First-principles data

Formula  System  Functional  Remark  Result
bilayer of H-MoSTe (Te-Mo-S from the bottom) on WSe2 sliding from AbA BaB to AbA CbC stacking  stacking written from the bottom layer up, anion sites capitalized, lattice mismatch fully accommodated by strain  HSE06-D3(BJ) on r2SCAN+rVV10 geometries  not checked against measurements  change in the electrostatic potential offset (upper vacuum plateau minus lower) 22.0 mV; switchable 2D polarisation (half the magnitude of the change in vertical dipole per unit area) 0.098 pC/m
fragmentation of gas-phase Se(SiH3)Cl⁺ to SiH3⁺ and neutral SeCl  -  ωB97M-V//ωB97X-D3(BJ)  not checked against measurements  E_diss at 0 K 2.05 eV
cyclo[CH2CH2CH2CH2CH2CH2CHCH]* on Ir(111)  -  r2SCAN+rVV10//rev-vdW-DF2  the same calculation in rev-vdW-DF2 missed its lab check on binding energies  harmonic ΔG_ads at 200 °C, 10 Pa -0.64 eV; harmonic ΔG_ads at 300 °C, 10 Pa -0.36 eV; harmonic ΔG_ads at 400 °C, 10 Pa -0.08 eV
amorphous In-Ga-Zn oxide (In:Ga:Zn = 3:1:2)  O atom (bonded to 2 In and 1 Zn; 3.58 Å from the defect) at interstitial H (charge +1; as a hydroxyl; nearest metals Zn at 2.4 Å, In at 2.7 Å, In at 2.7 Å, In at 2.7 Å and Ga at 3.4 Å)  r²SCAN  not checked against measurements; a learned potential made the glass; without the cell's charged background, about 0.2 eV higher per unit of positive charge; with the core hole its sign may differ  initial-state O 1s binding energy relative to the average for oxygen in the defect-free film -0.26 eV; ΔE_B(O 1s, initial state) with respect to the same site in the defect-free cell 0.01 eV